Crystal; Case; Method; Remark; Longitudinal surface stress along the 7.55 Å edge of the surface cell (negative if compressive) [N/m]; Surface stress component perpendicular to the 7.55 Å axis (positive in tension) [N/m]; Magnitude of the shear component of the surface stress along the 7.55 Å axis [N/m]
freestanding anatase (I41/amd) TiO₂ (101) slab with 4 cation layers; 2×1 lateral supercell (A = 39 Å²), top and bottom surfaces each carrying 2 H₂O; r²SCAN+rVV10; not checked against measurements; 2.53; 2.71; 0.16